1. ZnHg4Se2Te3 (space group I-4m2): HSE calculated minimum direct band gap 0.234 eV